Simulation summary

When cadmium lead tin sulfide (Cd3Pb2Sn3S8) [Pmm2, No. 25] is calculated with HSE06 (remark: doubtful: it includes the strain energy of another functional's geometry), the ΔH_mix relative to Pb5Sn3S8 (Pmm2) and Cd5Sn3S8 (Pmm2) is 33.10 meV per atom.

We ran HSE06 on cadmium lead tin sulfide (Cd2Pb3Sn3S8) [Pmm2, No. 25] (remark: doubtful: it includes the strain energy of another functional's geometry) and found that its ΔH_mix relative to Pb5Sn3S8 (Pmm2) and Cd5Sn3S8 (Pmm2) is 9.273 meV per atom.